Computed values

- Si_2Ge≡Ge• dangling bond with added F, near the SiO2/relaxed Si0.5Ge0.5(001) interface, located in Si0.5Ge0.5, interface 1 at a distance of 0.9 Å: TASK (remark: one site in one model; shallow levels aren't counted; a lower structure may be missing) charge state stable throughout the band gap of Si0.5Ge0.5 0.00 e